{"compound": "HfZr2Co3Zn3In3", "space_group": "Imm2", "system": "+0.5% biaxial strain in the (001) plane", "method": "r2SCAN+SOC", "E(ε) − E(0) [meV/atom]": 0.268, "mean in-plane normal stress in the tension-positive convention [GPa]": 0.542}
{"compound": "aluminum nitride", "system": "[0001]–[11-20] shear strain: +3.38%", "method": "BEEF-vdW", "E(ε) − E(0) [meV/atom]": 4.368, "τ_shear [GPa]": 3.886}
{"compound": "ruthenium(IV) oxide", "space_group": "P42/mnm", "system": "biaxially strained by +2% in the (110) plane", "method": "GFN1-xTB (tight binding)", "E(ε) − E(0) [meV/atom]": 8.334, "mean in-plane normal stress in the tension-positive convention [GPa]": 6.108}
{"compound": "In2GaTe2Se", "space_group": "P-3m1", "system": "-1.5% biaxial strain in the (11-20) plane", "method": "HSEsol", "E(ε) − E(0) [meV/atom]": 1.455, "mean in-plane normal stress in the tension-positive convention [GPa]": -0.612}
{"compound": "R-Nb2O5", "space_group": "C2/m", "system": "-2% uniaxial strain along [001]", "method": "PBEsol", "E(ε) − E(0) [meV/atom]": 4.379, "uniaxial stress σ (positive in tension) [GPa]": -5.349}
{"compound": "Cs2GeP2", "space_group": "Ibam", "system": "(100) in-plane biaxial strain of -3.6%, no out-of-plane cell relaxation", "method": "r2SCAN+SOC", "E(ε) − E(0) [meV/atom]": 19.04, "mean in-plane normal stress in the tension-positive convention [GPa]": -2.647}
{"compound": "wurtzite indium arsenide", "space_group": "P63mc", "system": "uniaxial strain ε = +2% along [11-20]", "method": "vdW-DF3-opt2", "E(ε) − E(0) [meV/atom]": 2.108, "uniaxial stress σ (positive in tension) [GPa]": 1.243}
{"compound": "LaAuSe2", "space_group": "C2/m", "system": "biaxially strained by -3% in the (001) plane", "method": "r2SCAN", "E(ε) − E(0) [meV/atom]": 9.531, "mean in-plane normal stress in the tension-positive convention [GPa]": -1.684}
{"compound": "SrW2O6", "space_group": "C2/m", "system": "-1.5% biaxial strain in the (001) plane", "method": "BLYP", "E(ε) − E(0) [meV/atom]": 5.357, "mean in-plane normal stress in the tension-positive convention [GPa]": -3.913}
{"compound": "In2TeS", "space_group": "Pmn21", "system": "uniaxial strain ε = -1% along [001]", "method": "PBEsol", "remark": "doubtful: it relaxed to a cell whose proportions differ from the given one's by over 8%", "E(ε) − E(0) [meV/atom]": 0.681, "uniaxial stress σ (positive in tension) [GPa]": -0.794}
{"compound": "Cu2CrS4", "space_group": "P-42m", "system": "biaxially strained by +2% in the (001) plane", "method": "LDA", "E(ε) − E(0) [meV/atom]": 5.948, "mean in-plane normal stress in the tension-positive convention [GPa]": 2.703}
{"compound": "zincblende SiGe", "space_group": "F-43m", "system": "uniaxial strain ε = +2.25% along [110]", "method": "Tersoff (force field)", "E(ε) − E(0) [meV/atom]": 4.858, "uniaxial stress σ (positive in tension) [GPa]": 3.259}